Relaxed structures from a DFT study of these cases:
- RuO4 adsorbed on a full inhibitor layer of 1-octanethiol (bound by OctSH → C8H17S* + ½ H2; 6.1 per nm²) on bare Cu(111)
- the reaction RuO4 → RuO3* + O* at a full inhibitor layer of 1-octanethiol (bound by OctSH → C8H17S* + ½ H2; 6.1 per nm²) on bare Cu(111)
- the reaction [C8H17S]* + RuO4 → [C8H17S]ORuO3* at a full inhibitor layer of 1-octanethiol (bound by OctSH → C8H17S* + ½ H2; 6.1 per nm²) on bare Cu(111)
- RuO4 adsorbed on a full inhibitor layer of 1-octanethiol (bound by OctSH → C8H17S* + ½ H2; 6.1 per nm²), less one molecule per cell, on bare Cu(111)
- the reaction RuO4 → RuO3* + O* at a full inhibitor layer of 1-octanethiol (bound by OctSH → C8H17S* + ½ H2; 6.1 per nm²), less one molecule per cell, on bare Cu(111)

They can include metastable forms and reference structures, such as a clean host or a free molecule. Learned potentials proposed many of the starting structures, and made any amorphous part.

A slab (C64Cu108H136O4RuS8), relaxed in r2SCAN+rVV10 with the first 54 atoms held:
321
Lattice="13.0813 0 0 -6.5407 11.3288 0 0 0 32.5" pbc="T T F"
Cu 2.907 0 6
Cu 7.267 0 6
Cu 11.628 0 6
Cu 0.727 1.259 6
Cu 5.087 1.259 6
Cu 9.448 1.259 6
Cu -1.454 2.518 6
Cu 2.907 2.518 6
Cu 7.267 2.518 6
Cu 0.727 3.776 6
Cu 5.087 3.776 6
Cu 9.448 3.776 6
Cu -1.454 5.035 6
Cu 2.907 5.035 6
Cu 7.267 5.035 6
Cu -3.634 6.294 6
Cu 0.727 6.294 6
Cu 5.087 6.294 6
Cu -1.454 7.553 6
Cu 2.907 7.553 6
Cu 7.267 7.553 6
Cu -3.634 8.811 6
Cu 0.727 8.811 6
Cu 5.087 8.811 6
Cu -5.814 10.07 6
Cu -1.453 10.07 6
Cu 2.907 10.07 6
Cu 1.454 0 8.056
Cu 5.814 0 8.056
Cu 10.174 0 8.056
Cu -0.727 1.259 8.056
Cu 3.634 1.259 8.056
Cu 7.994 1.259 8.056
Cu 1.454 2.518 8.056
Cu 5.814 2.518 8.056
Cu 10.174 2.518 8.056
Cu -0.727 3.776 8.056
Cu 3.634 3.776 8.056
Cu 7.994 3.776 8.056
Cu -2.907 5.035 8.056
Cu 1.454 5.035 8.056
Cu 5.814 5.035 8.056
Cu -0.727 6.294 8.056
Cu 3.634 6.294 8.056
Cu 7.994 6.294 8.056
Cu -2.907 7.553 8.056
Cu 1.454 7.553 8.056
Cu 5.814 7.553 8.056
Cu -5.087 8.811 8.056
Cu -0.727 8.811 8.056
Cu 3.634 8.811 8.056
Cu -2.907 10.07 8.056
Cu 1.454 10.07 8.056
Cu 5.814 10.07 8.056
Cu 2.162 1.245 10.13
Cu 10.898 1.245 10.11
Cu 6.518 1.265 10.124
Cu 0.005 2.516 10.091
Cu 4.352 2.521 10.086
Cu 8.706 2.511 10.122
Cu 6.549 3.734 10.107
Cu 2.18 3.759 10.09
Cu 10.902 3.752 10.089
Cu -0.012 5.024 10.123
Cu 4.348 5.022 10.134
Cu 8.723 5.025 10.106
Cu -2.179 6.292 10.091
Cu 2.181 6.291 10.09
Cu 6.533 6.276 10.121
Cu 0 7.532 10.091
Cu 4.367 7.513 10.101
Cu 8.714 7.53 10.09
Cu -2.198 8.795 10.127
Cu 2.171 8.799 10.127
Cu 6.528 8.794 10.123
Cu -4.363 10.065 10.086
Cu -0.011 10.063 10.075
Cu 4.356 10.059 10.091
Cu -2.184 11.309 10.092
Cu 2.174 11.309 10.096
Cu 6.543 11.305 10.09
Cu 5.053 1.259 12.136
Cu 9.526 1.266 12.125
Cu -1.417 2.571 12.135
Cu 2.914 2.567 12.136
Cu 0.747 3.725 12.141
Cu 9.482 3.713 12.136
Cu 5.087 3.751 12.134
Cu -1.433 5.035 12.142
Cu 7.329 4.997 12.105
Cu -3.624 6.341 12.137
Cu 0.739 6.35 12.136
Cu -1.447 7.5 12.144
Cu 2.909 7.499 12.133
Cu -3.636 8.799 12.136
Cu 0.727 8.83 12.133
Cu 5.092 8.78 12.13
Cu -5.81 10.104 12.134
Cu -1.473 10.105 12.141
Cu 5.107 11.244 12.122
Cu -3.647 11.268 12.143
Cu 0.654 11.306 12.092
Cu 0.72 1.251 12.161
Cu 2.904 5.029 12.155
Cu 5.093 6.259 12.214
Cu 7.263 7.469 12.154
Cu 2.888 10.139 12.151
Cu 7.299 2.442 12.31
O 6.506 3.935 13.561
S 8.25 0.961 13.927
S 3.522 1.235 13.895
S 12.19 1.238 13.895
S 1.317 5.036 13.901
S 10.125 5.037 13.879
S -0.774 8.807 13.897
S 3.573 8.822 13.859
S 7.924 8.814 13.879
O 5.147 6.056 14.107
Ru 6.237 4.992 15.112
H 3.094 4.083 15.207
H -1.137 5.849 15.221
H 3.189 5.846 15.172
H 1.035 7.941 15.225
H 5.401 8.052 15.188
H -3.353 9.717 15.18
H 5.265 9.83 15.226
H 5.172 0.155 15.27
H 0.865 0.419 15.319
H 5.384 1.926 15.265
H 0.791 2.189 15.331
H 9.578 2.38 15.303
H -1.298 4.09 15.322
C 2.513 5 15.311
H -3.403 7.942 15.255
C 0.38 8.808 15.346
C -4.004 8.851 15.328
C 4.715 8.89 15.313
H 0.986 9.714 15.258
C 4.658 1.117 15.353
C 0.192 1.276 15.39
C 8.553 2.017 15.409
H 7.872 2.87 15.359
C -1.85 5.033 15.365
O 7.585 5.914 15.598
O 5.361 4.067 16.256
H 11.788 0.323 16.615
H 3.082 0.435 16.642
C -0.676 1.229 16.635
C 3.827 1.24 16.617
H 11.703 2.072 16.62
H 3.266 2.18 16.58
C 1.77 5.056 16.631
C -2.649 5.181 16.645
H -3.167 6.144 16.646
H 3.272 7.915 16.561
C -0.414 8.762 16.636
C 3.924 8.795 16.601
C -4.786 8.916 16.624
H -5.437 9.799 16.615
H 9.069 0.367 16.673
H 7.355 0.762 16.671
C 8.359 1.203 16.672
H 1.085 4.202 16.709
H 9.638 4.43 16.676
H 1.138 5.952 16.658
H -1.021 7.849 16.66
H 7.644 8.04 16.683
H -1.124 9.597 16.657
H 3.261 9.663 16.693
H 3.38 4.189 17.775
C 2.719 5.061 17.826
H -0.956 5.788 17.846
H 3.387 5.929 17.761
H 5.416 7.776 17.774
H -3.186 8.114 17.826
C 4.825 8.7 17.828
C -3.878 8.964 17.85
H 5.552 9.522 17.819
H 1.076 9.74 17.849
H -3.249 9.862 17.818
H 5.251 0.284 17.928
H 0.866 0.446 17.921
C 4.664 1.212 17.889
C 0.138 1.267 17.922
H 5.382 2.04 17.861
C 8.547 2.037 17.934
H 9.548 2.486 17.928
H 7.833 2.871 17.929
H -1.282 4.071 17.896
C -1.771 5.055 17.887
H 1.192 7.992 17.853
C 0.476 8.822 17.874
H 0.729 2.191 17.958
H 11.788 0.225 19.15
C 3.803 1.315 19.143
H 3.205 2.234 19.099
H 3.293 7.93 19.127
C 4.037 8.736 19.13
H 9.11 0.399 19.206
H 3.078 0.491 19.155
H 7.387 0.737 19.197
C 8.375 1.215 19.204
C 12.349 1.169 19.17
H 11.595 1.967 19.153
H 1.305 4.211 19.207
H 9.682 4.541 19.199
C 1.975 5.08 19.153
C -2.557 5.243 19.179
H 1.317 5.959 19.192
H -3.004 6.244 19.186
H -0.93 7.857 19.187
H 7.806 8.024 19.183
C -0.325 8.773 19.168
C -4.666 8.935 19.153
H -1.043 9.603 19.181
H 3.46 9.669 19.176
H -5.379 9.77 19.162
H 3.554 4.209 20.331
H 3.549 5.96 20.33
C 4.612 1.294 20.431
H 5.323 2.132 20.428
H -1.264 4.05 20.422
C -1.707 5.056 20.429
C 2.89 5.083 20.37
H -0.857 5.752 20.402
H 5.458 7.673 20.35
H 1.248 7.995 20.411
H -3.073 8.182 20.389
C 4.903 8.621 20.377
C 0.541 8.834 20.418
C -3.796 9.006 20.4
H 5.664 9.411 20.366
H 1.156 9.743 20.393
H -3.196 9.924 20.378
H 5.225 0.382 20.458
H 0.843 0.477 20.459
C 0.073 1.259 20.458
C 8.531 2.033 20.477
H 0.619 2.211 20.476
H 9.521 2.508 20.481
H 7.802 2.854 20.474
H 11.781 0.175 21.715
H 3.05 0.518 21.691
H 7.383 0.719 21.737
C 12.311 1.138 21.719
C 8.365 1.21 21.746
C 3.757 1.356 21.69
H 11.531 1.911 21.715
H 3.139 2.263 21.673
H 1.452 4.211 21.713
C 2.119 5.084 21.682
C -2.481 5.257 21.725
H 1.456 5.959 21.712
H -2.912 6.266 21.738
H -0.881 7.895 21.734
H 3.343 7.918 21.683
H 7.885 8.037 21.715
C 4.105 8.707 21.67
C -0.263 8.803 21.71
C -4.597 8.956 21.694
H -0.97 9.643 21.72
H 3.547 9.653 21.69
H -5.321 9.782 21.705
H 9.109 0.403 21.754
H 9.747 4.568 21.753
H -1.185 4.052 22.945
H 3.66 4.203 22.895
C 3.007 5.083 22.919
H -0.776 5.751 22.937
H 3.675 5.951 22.884
H 5.529 7.664 22.897
H 1.304 8.014 22.947
H -3.007 8.208 22.928
C 4.965 8.604 22.922
C -3.734 9.027 22.946
H 5.718 9.4 22.905
H 1.227 9.759 22.926
H -3.139 9.947 22.922
H 5.202 0.417 22.969
H 0.841 0.492 22.983
C 0.056 1.258 22.992
C 4.583 1.323 22.97
C 8.507 2.033 23.019
H 0.584 2.22 22.986
H 5.286 2.164 22.966
H 9.496 2.507 23.027
H 7.779 2.853 23.002
C -1.624 5.057 22.969
C 0.605 8.858 22.96
C 3.736 1.363 24.235
C 2.206 5.099 24.214
C 4.161 8.689 24.211
C -4.539 8.967 24.236
H 11.801 0.162 24.301
H 9.068 0.404 24.333
H 3.061 0.504 24.284
H 7.337 0.742 24.311
C 12.308 1.131 24.261
C 8.326 1.205 24.284
H 11.538 1.906 24.308
H 3.12 2.265 24.266
H 1.542 4.232 24.275
H 9.852 4.541 24.335
C -2.4 5.25 24.264
H 1.577 5.992 24.277
H -2.825 6.256 24.322
H -0.798 7.925 24.33
H 3.445 7.866 24.287
H 7.963 8.042 24.294
C -0.197 8.836 24.254
H 3.588 9.619 24.254
H -0.884 9.685 24.307
H -5.247 9.799 24.301
H 4.356 1.35 25.133
H -1.763 5.108 25.14
H 2.855 5.086 25.093
H 4.806 8.652 25.091
H 0.455 8.88 25.129
H -3.891 9.013 25.115
H -0.156 1.22 25.157
H 8.437 1.813 25.185

A slab (C64Cu108H136S8), relaxed in r2SCAN+rVV10 with the first 54 atoms held:
316
Lattice="13.0813 0 0 -6.5407 11.3288 0 0 0 32.5" pbc="T T F"
Cu 2.907 0 6
Cu 7.267 0 6
Cu 11.628 0 6
Cu 0.727 1.259 6
Cu 5.087 1.259 6
Cu 9.448 1.259 6
Cu -1.454 2.518 6
Cu 2.907 2.518 6
Cu 7.267 2.518 6
Cu 0.727 3.776 6
Cu 5.087 3.776 6
Cu 9.448 3.776 6
Cu -1.454 5.035 6
Cu 2.907 5.035 6
Cu 7.267 5.035 6
Cu -3.634 6.294 6
Cu 0.727 6.294 6
Cu 5.087 6.294 6
Cu -1.454 7.553 6
Cu 2.907 7.553 6
Cu 7.267 7.553 6
Cu -3.634 8.811 6
Cu 0.727 8.811 6
Cu 5.087 8.811 6
Cu -5.814 10.07 6
Cu -1.453 10.07 6
Cu 2.907 10.07 6
Cu 1.454 0 8.056
Cu 5.814 0 8.056
Cu 10.174 0 8.056
Cu -0.727 1.259 8.056
Cu 3.634 1.259 8.056
Cu 7.994 1.259 8.056
Cu 1.454 2.518 8.056
Cu 5.814 2.518 8.056
Cu 10.174 2.518 8.056
Cu -0.727 3.776 8.056
Cu 3.634 3.776 8.056
Cu 7.994 3.776 8.056
Cu -2.907 5.035 8.056
Cu 1.454 5.035 8.056
Cu 5.814 5.035 8.056
Cu -0.727 6.294 8.056
Cu 3.634 6.294 8.056
Cu 7.994 6.294 8.056
Cu -2.907 7.553 8.056
Cu 1.454 7.553 8.056
Cu 5.814 7.553 8.056
Cu -5.087 8.811 8.056
Cu -0.727 8.811 8.056
Cu 3.634 8.811 8.056
Cu -2.907 10.07 8.056
Cu 1.454 10.07 8.056
Cu 5.814 10.07 8.056
Cu 4.366 0 10.134
Cu 2.171 1.246 10.147
Cu 6.545 1.245 10.126
Cu 10.891 1.244 10.139
Cu -0.006 2.52 10.108
Cu 4.351 2.497 10.088
Cu 8.709 2.508 10.081
Cu 2.157 3.753 10.097
Cu 10.9 3.753 10.104
Cu -0.007 5.026 10.085
Cu 4.35 4.997 10.097
Cu 8.701 5.035 10.087
Cu -2.199 6.299 10.126
Cu 2.17 6.296 10.112
Cu 6.544 6.272 10.091
Cu -4.35 7.548 10.102
Cu -0.003 7.524 10.096
Cu 4.351 7.532 10.064
Cu -2.177 8.806 10.123
Cu 2.182 8.797 10.133
Cu 6.52 8.797 10.096
Cu -4.363 10.065 10.087
Cu 0.003 10.067 10.1
Cu 4.361 10.068 10.092
Cu 2.185 11.309 10.109
Cu 6.542 11.313 10.085
Cu 6.535 3.766 10.163
Cu 0.701 1.248 12.14
Cu 9.448 3.791 12.077
Cu -1.489 5.029 12.093
Cu 2.917 5.015 12.099
Cu 5.086 6.236 12.079
Cu 7.229 7.537 12.08
Cu 5.075 8.748 12.121
Cu -3.638 8.789 12.142
Cu 0.759 8.774 12.112
Cu 7.194 10.009 12.104
Cu 2.935 10.093 12.149
Cu 5.092 11.264 12.139
Cu 2.919 0.023 12.172
Cu 5.144 1.265 12.161
Cu 9.445 1.278 12.165
Cu 2.851 2.546 12.151
Cu -1.488 2.581 12.189
Cu 7.295 2.57 12.169
Cu 0.717 3.769 12.177
Cu 5.056 3.761 12.201
Cu 7.24 5.017 12.232
Cu 0.748 6.284 12.169
Cu 9.445 6.287 12.188
Cu -1.466 7.484 12.17
Cu 2.93 7.452 12.178
Cu -1.442 10.133 12.156
Cu 0.759 11.262 12.172
S 12.271 1.269 13.915
S -0.685 8.826 13.865
S 3.622 8.773 13.916
S -4.389 10.067 13.862
S 7.967 1.187 13.963
S 4.277 2.352 13.955
S 0.363 5.054 14.017
S 8.224 5.937 14.06
H 10.205 4.829 14.926
H 5.645 7.975 15.01
H 1.214 0.784 15.12
H 0.839 2.519 15.12
H 6.167 3.307 15.125
H 2.326 5.943 15.136
H 8.746 3.839 15.156
H 2.31 4.168 15.161
C 9.158 4.849 15.24
H 1.082 7.91 15.202
H 1.097 9.68 15.222
H 3.022 11.23 15.229
C 0.422 1.522 15.271
H 9.921 1.63 15.306
C 1.696 5.063 15.3
C 4.899 8.732 15.266
C 0.458 8.799 15.32
H -2.85 8.927 15.293
H 5.383 9.714 15.257
C 9.121 0.891 15.381
C 5.101 3.252 15.356
H 4.693 4.267 15.387
C -3.556 9.739 15.468
H -2.988 10.651 15.681
H 8.077 8.445 16.386
H 5.253 1.47 16.522
H 3.754 7.437 16.53
C -0.252 1.373 16.62
C 4.82 2.472 16.627
C 8.999 5.417 16.639
H 9.318 6.466 16.633
H -0.984 7.92 16.634
C 4.19 8.442 16.576
C -0.312 8.788 16.623
C -4.517 9.404 16.591
H -5.315 10.152 16.65
H 7.533 0.304 16.713
H 12.291 0.417 16.653
C 8.379 1.002 16.698
H -1.015 2.154 16.733
H 3.736 2.324 16.719
H 0.325 4.233 16.719
C 1.019 5.08 16.659
H 0.396 5.979 16.738
H 3.344 9.131 16.678
H -0.951 9.676 16.679
H 7.945 2.005 16.782
H 7.933 5.423 16.904
H -2.221 4.745 17.499
H 1.483 0.657 17.693
H 9.54 3.598 17.676
H 2.617 4.128 17.745
C 9.785 4.667 17.71
H 5.914 7.851 17.74
C 0.721 1.44 17.794
H 10.172 1.389 17.832
H 1.264 2.392 17.775
C 1.986 5.021 17.832
H 2.669 5.878 17.797
H 1.266 7.875 17.786
H -2.955 8.596 17.83
C 5.079 8.559 17.809
C 0.599 8.744 17.846
H 1.252 9.625 17.849
H 5.529 9.56 17.841
C 9.29 0.741 17.894
C 5.342 3.118 17.907
H 6.432 3.239 17.854
C -3.745 9.353 17.907
H 3.132 11.042 17.852
H 4.927 4.129 18.016
H -3.223 10.311 18.047
H 5.374 1.259 18.979
H 8.02 8.087 19.049
H 12.492 0.358 19.11
C -0.001 1.286 19.126
H 3.879 2.153 19.145
C 4.971 2.272 19.119
C 9.484 5.214 19.101
H -3.412 6.297 19.107
H 3.867 7.303 19.064
H -0.838 7.807 19.141
C 4.29 8.314 19.091
C -0.191 8.696 19.147
H 3.43 8.995 19.115
C -4.583 9.069 19.143
C 8.592 0.979 19.225
H -0.733 2.099 19.231
H 0.552 4.157 19.179
C 1.255 5 19.167
H -0.871 9.557 19.19
H -5.4 9.798 19.213
H 7.67 0.382 19.273
H 8.271 2.028 19.273
H 8.411 5.093 19.304
H 0.638 5.904 19.257
H -1.731 4.769 20.083
H 10.163 3.478 20.181
C 10.28 4.569 20.227
H 1.632 0.453 20.259
C 0.913 1.277 20.343
H 2.79 3.986 20.276
H 2.896 5.731 20.349
H 1.382 7.84 20.347
H -2.937 8.372 20.339
C 9.465 0.663 20.43
H 10.404 1.224 20.358
H 1.509 2.198 20.361
C 2.184 4.897 20.365
H 5.948 7.788 20.361
C 5.102 8.485 20.368
C 0.676 8.679 20.397
C -3.744 9.112 20.415
H 5.542 9.491 20.384
H 1.294 9.586 20.422
H 3.212 10.932 20.405
C 5.446 2.811 20.46
H 6.54 2.9 20.457
H -3.242 10.089 20.481
H 5.059 3.827 20.613
H 5.379 0.897 21.435
H 12.606 0.239 21.618
C 0.137 1.151 21.647
H 3.918 1.844 21.627
C 5.015 1.919 21.617
C 9.85 5.065 21.603
H -3.146 6.159 21.637
H 3.847 7.272 21.629
H 8.076 7.88 21.646
C 4.284 8.279 21.637
H 3.433 8.97 21.638
H -0.576 1.985 21.72
H 0.723 4.061 21.702
H 8.784 4.842 21.75
C 1.448 4.885 21.696
H -0.737 7.664 21.663
C -0.136 8.585 21.681
C -4.529 8.868 21.693
H -0.859 9.411 21.717
H 7.824 0.464 21.814
C 8.795 0.978 21.758
H 8.567 2.053 21.799
H 0.856 5.805 21.793
H -5.351 9.592 21.763
H -1.371 4.719 22.622
H 10.591 3.372 22.698
H 1.716 0.294 22.827
H 2.936 3.811 22.804
C -2.43 4.466 22.751
C 1.012 1.132 22.892
H 10.605 1.113 22.901
H 1.626 2.039 22.912
C 2.375 4.748 22.895
H 3.124 5.547 22.865
H 1.465 7.808 22.887
H 5.937 7.765 22.907
H -2.863 8.211 22.876
C 5.095 8.466 22.912
C 0.716 8.606 22.943
C -3.667 8.952 22.945
H 5.543 9.467 22.904
H 3.337 10.857 22.911
C 9.643 0.597 22.964
C 5.503 2.385 22.981
H 6.596 2.447 22.969
H 1.283 9.545 22.975
H -3.167 9.929 22.972
H 5.144 3.403 23.168
H 5.415 0.442 23.932
C 5.055 1.461 24.104
C 10.174 4.94 24.117
H 12.682 0.12 24.196
C 0.204 1.032 24.179
H 3.963 1.415 24.162
C 1.636 4.783 24.226
H -2.829 6.027 24.203
H 3.838 7.285 24.233
H -0.66 7.515 24.214
H 8.151 7.757 24.24
C 4.283 8.282 24.187
C -0.102 8.456 24.217
C -4.451 8.739 24.232
H 3.466 9.005 24.247
C 8.976 0.915 24.294
H -0.484 1.877 24.275
H 0.887 3.989 24.278
H 9.126 4.675 24.28
H -0.83 9.265 24.316
H -5.238 9.49 24.341
H 8.024 0.387 24.394
H 8.769 1.985 24.381
H 1.115 5.735 24.357
H -2.322 4.498 24.926
H 9.608 0.63 25.138
H 0.848 1.024 25.061
H 5.431 1.787 25.075
H 2.316 4.656 25.07
H 4.905 8.409 25.076
H 0.532 8.464 25.107
H -3.805 8.8 25.111

A slab (C64Cu108H136O4RuS8), relaxed in r2SCAN+rVV10 with the first 54 atoms held:
321
Lattice="13.0813 0 0 -6.5407 11.3288 0 0 0 32.5" pbc="T T F"
Cu 2.907 0 6
Cu 7.267 0 6
Cu 11.628 0 6
Cu 0.727 1.259 6
Cu 5.087 1.259 6
Cu 9.448 1.259 6
Cu -1.454 2.518 6
Cu 2.907 2.518 6
Cu 7.267 2.518 6
Cu 0.727 3.776 6
Cu 5.087 3.776 6
Cu 9.448 3.776 6
Cu -1.454 5.035 6
Cu 2.907 5.035 6
Cu 7.267 5.035 6
Cu -3.634 6.294 6
Cu 0.727 6.294 6
Cu 5.087 6.294 6
Cu -1.454 7.553 6
Cu 2.907 7.553 6
Cu 7.267 7.553 6
Cu -3.634 8.811 6
Cu 0.727 8.811 6
Cu 5.087 8.811 6
Cu -5.814 10.07 6
Cu -1.453 10.07 6
Cu 2.907 10.07 6
Cu 1.454 0 8.056
Cu 5.814 0 8.056
Cu 10.174 0 8.056
Cu -0.727 1.259 8.056
Cu 3.634 1.259 8.056
Cu 7.994 1.259 8.056
Cu 1.454 2.518 8.056
Cu 5.814 2.518 8.056
Cu 10.174 2.518 8.056
Cu -0.727 3.776 8.056
Cu 3.634 3.776 8.056
Cu 7.994 3.776 8.056
Cu -2.907 5.035 8.056
Cu 1.454 5.035 8.056
Cu 5.814 5.035 8.056
Cu -0.727 6.294 8.056
Cu 3.634 6.294 8.056
Cu 7.994 6.294 8.056
Cu -2.907 7.553 8.056
Cu 1.454 7.553 8.056
Cu 5.814 7.553 8.056
Cu -5.087 8.811 8.056
Cu -0.727 8.811 8.056
Cu 3.634 8.811 8.056
Cu -2.907 10.07 8.056
Cu 1.454 10.07 8.056
Cu 5.814 10.07 8.056
Cu 2.165 1.242 10.133
Cu 6.532 1.234 10.134
Cu 10.888 1.242 10.133
Cu -0.004 2.516 10.094
Cu 4.353 2.517 10.111
Cu 8.721 2.509 10.119
Cu 10.9 3.746 10.108
Cu 2.166 3.751 10.115
Cu 6.511 3.759 10.09
Cu -0.001 5.025 10.085
Cu 4.358 5.022 10.135
Cu 8.717 5.017 10.064
Cu -2.172 6.294 10.103
Cu 2.168 6.293 10.114
Cu 6.512 6.313 10.12
Cu 0.01 7.53 10.099
Cu 4.354 7.52 10.112
Cu 8.715 7.525 10.105
Cu -2.173 8.8 10.112
Cu 2.169 8.803 10.121
Cu 6.542 8.792 10.127
Cu -4.357 10.057 10.08
Cu 0.011 10.076 10.103
Cu 4.357 10.062 10.102
Cu -2.187 11.307 10.092
Cu 2.176 11.324 10.11
Cu 6.531 11.316 10.078
Cu 7.311 5.031 12.013
Cu 5.073 1.227 12.131
Cu 0.7 1.259 12.139
Cu 7.253 2.518 12.093
Cu -1.458 5.01 12.093
Cu 2.821 5.02 12.13
Cu -3.572 6.271 12.136
Cu -3.583 8.778 12.118
Cu 0.723 8.796 12.143
Cu 5.114 8.785 12.123
Cu -5.828 10.115 12.087
Cu -1.435 10.116 12.128
Cu 2.887 10.086 12.125
Cu -3.651 11.247 12.144
Cu 9.47 1.261 12.191
Cu 2.847 2.521 12.185
Cu -1.47 2.551 12.157
Cu 0.692 3.754 12.167
Cu 9.471 3.778 12.176
Cu 0.726 6.291 12.173
Cu -1.447 7.476 12.159
Cu 2.871 7.529 12.176
Cu 7.319 7.535 12.233
Cu 0.739 11.29 12.216
Cu 5.077 11.252 12.155
Cu 5.024 3.715 12.277
Cu 5.039 6.295 12.305
O 4.12 4.98 13.428
O 6.66 6.164 13.533
O 6.505 3.395 13.631
S 12.289 1.177 13.914
S 3.654 1.307 13.916
S 3.819 8.567 13.939
S -0.798 8.769 13.887
S -4.946 9.036 13.89
S 0.299 5.024 14.009
S 8.257 0.894 14.055
S 9.191 4.924 14.195
Ru 6.984 4.767 14.793
H 1.046 0.085 15.033
H 4.363 6.5 15.035
H 2.185 3.917 15.074
H 0.884 7.536 15.071
H 5.689 7.672 15.143
H 5.683 1.735 15.156
H -1.982 3.863 15.152
H -3.207 8.063 15.212
C 0.389 0.911 15.315
C 4.613 7.54 15.263
C 0.329 8.443 15.315
H 2.768 10.398 15.295
H 0.99 1.821 15.385
C 4.631 1.917 15.377
H 4.464 2.997 15.406
C 1.538 4.747 15.366
H 2.162 5.642 15.431
C -3.962 8.819 15.434
H 1.024 9.281 15.359
C 9.125 0.127 15.482
H 10.099 0.62 15.529
H 9.596 2.975 15.494
C 10.066 3.962 15.497
H -3.457 9.776 15.603
O 6.623 4.787 16.446
H 7.832 7.415 16.425
H 0.165 3.579 16.532
H -1.17 7.455 16.479
H 5.602 11.019 16.469
H 4.408 0.15 16.568
C 12.702 0.625 16.589
C 4.179 1.221 16.643
C 4.144 7.968 16.637
C -0.478 8.298 16.59
C -4.836 8.415 16.604
C 8.321 0.365 16.748
H 3.09 1.297 16.741
H 11.955 1.412 16.749
C 0.772 4.484 16.652
H 3.049 7.962 16.679
H 7.388 9.095 16.689
H -1.099 9.191 16.734
H 0.823 11.158 16.69
H 8.064 1.429 16.825
C 9.955 4.657 16.844
H 0.057 5.3 16.817
H 4.457 9.001 16.83
H -2.445 5.516 16.867
H 8.94 5.047 16.972
H 4.388 6.018 17.519
H 5.797 7.026 17.649
H 2.361 3.509 17.746
C 4.706 7.049 17.717
H 1.011 7.186 17.689
H -5.269 11.08 17.679
C 0.52 0.538 17.817
H 5.93 1.748 17.796
H -3.184 7.738 17.805
C 0.4 8.088 17.819
H 1.081 1.475 17.923
C 4.84 1.799 17.893
H 9.575 2.853 17.942
C 1.66 4.342 17.884
C -4.034 8.423 17.901
H 1.105 8.921 17.911
H 2.852 10.211 17.891
H 10.028 0.503 18.044
H 4.6 2.867 17.977
H -1.815 3.333 17.951
C 10.243 3.721 18.013
H 2.28 5.241 17.998
C 2.553 11.261 17.987
H -3.602 9.422 18.056
H 7.843 7.015 18.989
H -1.116 7.131 19.007
H 5.707 10.667 18.986
H 4.685 0.005 19.069
C 12.809 0.278 19.09
C 4.393 1.062 19.149
H 0.241 3.216 19.051
C 4.289 7.461 19.12
C -0.414 7.971 19.1
C 8.232 8.032 19.125
H 3.295 1.063 19.194
H 12.051 1.064 19.207
C 0.843 4.128 19.154
H 3.193 7.519 19.18
H 7.351 8.685 19.206
H -1.038 8.867 19.217
H 0.834 10.881 19.235
C 8.316 0.119 19.28
H 0.121 4.949 19.258
H 4.655 8.476 19.328
H 8.025 1.173 19.377
C 10.031 4.401 19.359
H 9.017 4.821 19.391
H -2.364 5.253 19.451
H 4.432 5.499 19.99
H 5.895 6.448 20.129
C 4.803 6.512 20.194
H 1.039 6.87 20.246
H -5.204 10.759 20.247
C 0.585 0.224 20.345
H 2.395 3.202 20.322
H -3.186 7.417 20.334
C 0.437 7.783 20.347
H 1.15 1.161 20.436
C 4.943 1.635 20.449
H 6.039 1.628 20.42
H 9.548 2.61 20.443
C 1.683 4.033 20.418
C -4.037 8.103 20.41
H 1.156 8.608 20.424
H 2.892 9.98 20.391
H 10.039 0.283 20.55
H 4.649 2.689 20.539
H 11.244 3.052 20.515
C 10.228 3.466 20.543
H 2.294 4.94 20.519
H -3.603 9.108 20.512
C 2.574 11.024 20.505
H -1.101 6.88 21.549
H 5.747 10.394 21.527
C 12.853 0.003 21.613
H 0.26 2.93 21.604
H 7.831 6.76 21.568
C 4.402 6.929 21.602
C -0.384 7.708 21.626
H -1.78 11.14 21.575
H 12.099 0.797 21.702
H 3.363 0.86 21.686
C 4.461 0.864 21.671
C 0.855 3.849 21.683
H 3.308 7.017 21.661
C 8.246 7.771 21.662
H 7.381 8.446 21.737
H -0.992 8.618 21.724
H 0.128 4.669 21.764
H 4.794 7.935 21.809
H 0.881 10.608 21.777
C 1.815 11.187 21.812
H 8.05 0.907 21.921
C 9.994 4.134 21.89
H 8.971 4.533 21.927
H -2.421 5.002 21.987
H 4.497 4.967 22.469
H 5.979 5.884 22.621
C 4.888 5.969 22.68
H 1.045 6.605 22.79
H -5.165 10.515 22.79
H 2.407 2.958 22.87
C 1.702 3.795 22.947
H -3.178 7.142 22.868
C 0.462 7.529 22.879
C -4.006 7.855 22.936
H 1.194 8.341 22.938
H 2.94 9.726 22.917
C -5.922 11.303 22.878
H 1.175 0.916 22.956
C 4.981 1.412 22.993
H 6.076 1.395 22.985
H 9.581 2.315 22.95
H 11.252 2.835 23.042
H 2.318 4.699 23
H -3.541 8.848 23.001
C 2.631 10.772 23.029
H 10.098 0.025 23.051
H 4.694 2.466 23.087
C 10.218 3.198 23.07
C 4.482 6.405 24.08
H -1.085 6.665 24.13
H 5.768 10.155 24.082
H -1.797 10.901 24.113
C 6.334 11.089 24.139
C 4.464 0.627 24.191
H 3.373 0.671 24.248
H 0.29 2.745 24.22
C 0.878 3.666 24.22
H 3.394 6.49 24.165
H 7.814 6.587 24.162
C -0.368 7.491 24.154
C 8.265 7.582 24.195
H 12.151 0.569 24.277
H 0.179 4.501 24.316
H 4.905 7.384 24.32
H 7.454 8.307 24.302
H -0.943 8.413 24.275
H 0.948 10.38 24.343
C 1.877 10.957 24.339
C 9.937 3.854 24.414
H 8.151 0.678 24.491
H 8.893 4.167 24.484
H -2.526 4.744 24.554
H 4.822 5.7 24.841
H 0.256 7.366 25.041
H -6.119 11.047 25.031
H 4.865 1.008 25.132
H 1.511 3.656 25.109
H -4.198 7.637 25.093
H 10.14 3.175 25.245
H 2.472 10.637 25.196
